| compound | symmetry | theory | dNN(La–Au) [Å] | dNN(Ca–Au) [Å] |
|---|---|---|---|---|
| CaLa2Au | Cmcm, No. 63 | r2SCAN | 3.03 | 3.26 |